Simulation summary

FeSn$_{4}$ [#124]
functional: GGA-PBEsol
polycrystalline shear modulus in the Voigt-Reuss-Hill approximation: 31.02 GPa
E$_{Hill}$: 80.79 GPa
single-crystal elastic constant C11: 109.7 GPa
single-crystal elastic constant C12: 37.15 GPa
single-crystal elastic constant C13: 51.83 GPa
single-crystal elastic constant C33: 113.8 GPa

InGaAlTe4 [P-4], P-4 order with 67% unlike pairs
functional: MACE-MPA-0 (machine-learned potential)
remark: doubtful
polycrystalline shear modulus in the Voigt-Reuss-Hill approximation: 9.55 GPa
E$_{Hill}$: 24.74 GPa
highest Γ-point phonon frequency of the simulation cell: 276.5 cm⁻¹
isotropic Poisson ratio (VRH): 0.296
longitudinal sound speed in the polycrystalline material: 2.550 km/s
polycrystalline transverse sound velocity: 1.373 km/s

In2TeS4 [C2/m]
functional: r2SCAN+D3(BJ)
polycrystalline shear modulus in the Voigt-Reuss-Hill approximation: 12.03 GPa
E$_{Hill}$: 30.13 GPa
isotropic Poisson ratio (VRH): 0.252

Sn$_{2}$ZnN [#194], fixed Ti$_{2}$ZnN cell
functional: PET-OMat-S (machine-learned potential)
polycrystalline shear modulus in the Voigt-Reuss-Hill approximation: 52.69 GPa
E$_{Hill}$: 148.5 GPa
single-crystal elastic constant C11: 325.9 GPa
single-crystal elastic constant C12: 243.1 GPa
single-crystal elastic constant C13: 245.8 GPa
single-crystal elastic constant C33: 335.3 GPa

Li$_{2}$AgAuSb$_{4}$ [#1]
functional: PET-MAD-S 1.6 (machine-learned potential)
polycrystalline shear modulus in the Voigt-Reuss-Hill approximation: 9.63 GPa
E$_{Hill}$: 24.58 GPa
isotropic Poisson ratio (VRH): 0.276
longitudinal sound speed in the polycrystalline material: 2.161 km/s
polycrystalline transverse sound velocity: 1.202 km/s
Debye temperature from elastic constants: 136.1 K

ordered Mg$_{0.25}$Hg$_{0.75}$S$_{0.25}$Te$_{0.75}$ [#25]
functional: PET-OMAD-S (machine-learned potential)
polycrystalline shear modulus in the Voigt-Reuss-Hill approximation: 12.08 GPa
E$_{Hill}$: 33.05 GPa
isotropic Poisson ratio (VRH): 0.368
longitudinal sound speed in the polycrystalline material: 2.895 km/s
polycrystalline transverse sound velocity: 1.324 km/s
Debye temperature from elastic constants: 140.9 K

PtAgRu6 [P2/m], on the lattice of CoAgRu6
functional: MACE-MPA-0 (machine-learned potential)
polycrystalline shear modulus in the Voigt-Reuss-Hill approximation: 154.1 GPa
E$_{Hill}$: 397.4 GPa
isotropic Poisson ratio (VRH): 0.289
longitudinal sound speed in the polycrystalline material: 6.215 km/s
polycrystalline transverse sound velocity: 3.384 km/s
Debye temperature from elastic constants: 466.0 K

SrY$_{2}$Se$_{4}$ [#10]
functional: PET-OMAD-S (machine-learned potential)
polycrystalline shear modulus in the Voigt-Reuss-Hill approximation: 25.85 GPa
E$_{Hill}$: 64.20 GPa
isotropic Poisson ratio (VRH): 0.242
longitudinal sound speed in the polycrystalline material: 4.012 km/s
polycrystalline transverse sound velocity: 2.341 km/s
Debye temperature from elastic constants: 250.9 K